Simulation summary

Compound  Case  Functional  Remark  Electric quadrupole interaction constant C_Q(⁶⁷Zn) [MHz]  Quadrupolar asymmetry parameter ηQ
InGaZnO4 (amorphous, quench rate = 270 K/ps)  Zn atom (bonded to 4 O at 1.90 to 2.04 Å), defect-free quenched configuration #5  r²SCAN  such values missed their lab check; a learned potential made the glass  17.5  0.38